Calculated properties

r²SCAN gives ScMn4Al8 (space group I4/mmm) a bare conduction-electron plasma energy Ep of 2.69 eV, a minimum unscreened plasma energy over polarizations of 2.31 eV, a lowest plasmon energy of 17.43 eV, a plasmonic quality factor −ε1/ε2 at 633 nm of 0.01, an αs (opaque sample) of 42 % and a daylight transmittance of a 10 nm film of 21 %.

r²SCAN predicts that BaMg8Ag4 (space group I4/mmm) has a bare conduction-electron plasma energy Ep of 4.80 eV, a minimum unscreened plasma energy over polarizations of 4.68 eV, a lowest plasmon energy of 9.31 eV, a plasmonic quality factor −ε1/ε2 at 633 nm of 1.5, an αs (opaque sample) of 21 % and a daylight transmittance of a 10 nm film of 35 %.

r²SCAN predicts that Ca6Ni2Au (space group Immm) has a bare conduction-electron plasma energy Ep of 2.43 eV, a lowest plasmon energy of 10.01 eV, a plasmonic quality factor −ε1/ε2 at 633 nm of 0.69, an αs (opaque sample) of 37 %, a daylight transmittance of a 10 nm film of 40 % and a spectral extent of optical hyperbolicity of 0.00 eV.

r²SCAN+rVV10 gives Ba₂BiAs₂ (space group Cmmm) a bare conduction-electron plasma energy Ep of 3.37 eV, a minimum unscreened plasma energy over polarizations of 2.77 eV, a lowest plasmon energy of 11.49 eV, an αs (opaque sample) of 59 %, a daylight transmittance of a 10 nm film of 38 % and a spectral extent of optical hyperbolicity of 0.04 eV.

r²SCAN gives Sr₂Ag₃Ge (space group Pmm2) a bare conduction-electron plasma energy Ep of 4.19 eV, a minimum unscreened plasma energy over polarizations of 3.77 eV, a lowest plasmon energy of 10.58 eV, an αs (opaque sample) of 42 %, a daylight transmittance of a 10 nm film of 32 % and a spectral extent of optical hyperbolicity of 0.00 eV.

r²SCAN+U+rVV10 predicts that MnSbF₂ (space group R-3m) has a bare conduction-electron plasma energy Ep of 6.56 eV, a minimum unscreened plasma energy over polarizations of 0.12 eV, a lowest plasmon energy of 6.15 eV, a threshold photon energy ħω_ib for interband absorption of 1.92 eV, a plasmonic quality factor −ε1/ε2 at 633 nm of 0.25 and an αs (opaque sample) of 39 %.

r²SCAN gives La2MgGa6 (space group P-3m1) a bare conduction-electron plasma energy Ep of 3.44 eV, a minimum unscreened plasma energy over polarizations of 3.01 eV, a lowest plasmon energy of 13.25 eV, a plasmonic quality factor −ε1/ε2 at 633 nm of 0.12, an αs (opaque sample) of 36 % and a daylight transmittance of a 10 nm film of 15 %.

r²SCAN+rVV10 gives La3Te2S (space group P-3m1) a bare conduction-electron plasma energy Ep of 3.75 eV, a minimum unscreened plasma energy over polarizations of 3.61 eV, a lowest plasmon energy of 10.89 eV, a plasmonic quality factor −ε1/ε2 at 633 nm of 0.05, an αs (opaque sample) of 51 % and a daylight transmittance of a 10 nm film of 73 %.